Calculated properties

We ran transition-state theory on rev-vdW-DF2//r²SCAN+rVV10 on the reaction O-H* + Hf(NO3)4 → O-Hf(NO3)3* + HNO3 at a full inhibitor layer of aniline (bound by aniline + OH* → C6H6N* + H2O; 4.2 per nm²), less one molecule per cell, on amorphous HfO2 with 6.7 OH/nm² (A = 1.19 nm², P = 10 Pa) (remark: not checked against measurements; from a constrained structure, not a true saddle; one patch of a glass that a learned potential made; with estimated vibrations) and found that its Arrhenius activation energy of the reaction from the adsorbed state (250 °C) is 0.57 eV, its log10 of the rate constant of the reaction from the adsorbed state in s⁻¹ (250 °C) is 4.6 and its log10 of the reaction probability per collision (250 °C) is -8.2.
We ran transition-state theory on optB88-vdW//r²SCAN+rVV10 on the reaction Mo(CO)6 → Mo(CO)5* + CO on α-cristobalite SiO2(101) surface with 4.9 OCH3 groups per nm² (A = 1.63 nm², P = 10 Pa) (remark: r2SCAN+rVV10 missed its lab check on sticking probabilities; a lower, reacted state exists) and found that its Arrhenius activation energy of the reaction from the adsorbed state (250 °C) is 1.32 eV, its log10 of the rate constant of the reaction from the adsorbed state in s⁻¹ (250 °C) is 0.0, its log10 of the reverse rate constant in s⁻¹ (250 °C) is 9.7 and its log10 of the reaction probability per collision (250 °C) is -11.8.